Simulation summary

[r2SCANh] rhombohedral Sr2Ga6O9S2 (R32, no. 155): magnetic moment per atom = 0.00 μB/atom
[r2SCAN+rVV10] CrNb3Se8 (P-3m1): ρ = 6.02 g/cm³, energy above the lowest-energy combination of other phases = 39 meV per atom, crystal binding energy relative to isolated atoms = 4.70 eV/atom, total density of states (TDOS) at E_F = 0.39 per eV per atom
[r2SCAN+rVV10] monoclinic tin(II) fluoride (C2/c, no. 15), non-spin-polarized: heat of formation = -2.44 eV/atom [measured: SnF2 (monoclinic, C2/c): formation enthalpy -649 kJ/mol]
[a study of an altermagnet's splitting in HSE06 (with r2SCAN+U's k-mesh correction)] monoclinic Co2O(PO4) (C2/c, no. 15) (remark: from a coarse k-mesh): average altermagnetic spin splitting (HSE06) = 0.083 eV
[DFT (r2SCAN)] triclinic NbGe3 (P-1, no. 2): heat of formation = -0.15 eV/atom
[hybrid DFT (HSE06)] monoclinic NiFe2SiO6 (P2_1/c, no. 14): average volume per atom = 11.0 Å³ per atom
[r2SCAN+U+rVV10] SnMo2O6 (P21/c) (remark: the magnetic order is undecided): magnetic moment per atom = 0.44 μB/atom
[r2SCAN+rVV10] VSb3S6 (P21/m): average volume per atom = 23.3 Å³ per atom
[r2SCAN+rVV10] tetragonal palladium(II) disulfate (P-4n2, no. 118), (001) face: E_surf = 0.34 J/m²
[HSEsol] orthorhombic LiCu3SiTe4 (P222_1, no. 17): calculated lowest direct bandgap = 0.43 eV, ρ = 5.84 g/cm³
[DFT (r2SCAN)] orthorhombic HfAl4GeSb (Amm2, no. 38): average volume per atom = 21.1 Å³ per atom
[hybrid DFT (HSE06)] PbMg2O4 (R3m): calculated lowest direct bandgap = 1.57 eV